First-principles data

[r2SCAN] GaN, iron–boron defect pair (Fe_Ga–B_Ga), charge 0, C1 symmetry, local vibrational mode: the 5th highest of 7, in a phonon gap: fractional contribution of the defect's boron atom to the kinetic energy of the mode = 0.22, normalized kinetic energy distribution (KED) weight in the mode for a neighboring N atom 1.65 Å away from the defect's B = 0.20, normalized kinetic energy distribution (KED) weight in the mode for a neighboring N atom 1.66 Å away from the defect's B = 0.16, normalized kinetic energy distribution (KED) weight in the mode for a neighboring N atom 1.67 Å away from the defect's B = 0.13, normalized kinetic energy distribution (KED) weight in the mode for a neighboring N atom 1.68 Å away from the defect's B = 0.10, fractional contribution to the mode kinetic energy from a Fe atom in the neighbourhood of the defect = 0.04